formula; symmetry; system; method; remark; result
ScY3O6; P3m1, trigonal; F_O (next to 4 Y), 1 of 18 replaced; PBEsol; doubtful: the moment doesn't fit the electron count, so bands are partly filled on this k-mesh; "net spin magnetic moment per cell 0.750 μB; maximum atom-resolved spin moment 0.090 μB"
Pt3Zn3Al2; Pm; -; r2SCAN; -; mean density of states in a window of roughly ±0.4 eV centred on E_F 0.276 states/eV per atom
Ni6FeMn; Fm-3m, cubic; -; r2SCAN; -; atomic volume 11.0 A^3/atom
Mg2Sr Laves phase; -; (10-10) slab, thickness t = 16.7 Å; PBEsol; -; specific surface energy 0.58 J/m2
ZrSSe; P3m1, trigonal; two-dimensional (2D) nanosheet, 2 monolayers; PBE+D3(BJ); -; CBM depth below vacuum 5.25 eV
GaAlPbO4; Cc, monoclinic; -; SevenNet-l3i5 (machine-learned potential); -; ΔH_f -2.08 eV per atom
FeGa3; P42/mnm; (001) surface, 16.2 Å film; SCAN; -; maximum atom-resolved spin moment 1.930 μB
SnGeSi; P3m1; As substituting for Ge (next to 1 Ge and 3 Sn), 1 in 8; PBEsol+D3(BJ); doubtful; mean density of states in a window of roughly ±0.4 eV centred on E_F 0.152 states/eV per atom
ordered ZrSi0.5Ge0.5; P21/m, monoclinic; -; PET-OMAD-S (machine-learned potential); without LO-TO splitting; highest phonon wavenumber at q = 0 (without LO–TO splitting) 383 1/cm
2H-WSe2; P63/mmc; neutral Se vacancy, 24-atom cell, Se-rich; SevenNet-0 (machine-learned potential); doubtful: it includes the strain energy of another functional's geometry; defect formation enthalpy ΔH_f 2.79 eV
Al3InSb3N; R3m; -; TPSS; -; atomic volume 24.7 A^3/atom
ordered Zr0.5Ti0.5Te2; P2/m, monoclinic; vanadium substitutional on Ti, 1 of 4 replaced; PBE+D3(BJ); -; "mean density of states in a window of roughly ±0.4 eV centred on E_F 0.475 states/eV per atom; spin polarisation of the electronic states near the Fermi level 17.87 %; net spin magnetic moment per cell 1.896 μB; maximum atom-resolved spin moment 1.563 μB"